Calculated properties

Task: estimate the r2SCAN+rVV10 result for Ni on Au(111) in pseudomorphic registry (3 ML).
Answer: work function 4.16 eV, shortest distance from the first layer to substrate Au 2.64 Å, Bader charge per atom of the first layer 0.20 e, magnitude of the top layer's Hirshfeld spin moment per atom 1.02 μB and top layer's d-band centre relative to the Fermi level -1.75 eV

Q: What does r2SCAN+rVV10 give for the surface formed by adsorbing 7.1 Cl per nm² on clean NiSi(010) (Miller indices in the Pnma cell whose shortest axis is b) (1.13 nm^2 surface supercell) (remark: a rebuilt layer, which a real surface needn't reach; the starting surface has a lower form)?
A: The work function is 5.43 eV and the change in work function from the unmodified surface is 0.65 eV.

Q: What does RPBE on rescaled r2SCAN geometries give for a free-standing 1.24 nm thick (111) film of NiSi2 (Fm-3m) (12 atomic layers, both faces Si-terminated and cut 0.78 Å above the next Ni layer, with 8 H atoms/nm² adsorbed in an ordered layer on the top face) (remark: this method missed its lab check on elements' work functions)?
A: The work function (mean of the top and bottom faces) is 4.53 eV.

Task: estimate the RPBE on rescaled r2SCAN geometries result for a free-standing (11-20) nanofilm (thickness 0.41 nm) of hexagonal Ru (P63/mmc) (number of atomic layers N = 3) (remark: this method missed its lab check on elements' work functions).
Answer: work function 4.26 eV